Simulation summary

BeZn2STe2 (space group P63mc), -1.5% biaxial strain in the (11-20) plane by HSE12s -> calculated band-gap energy 1.50 eV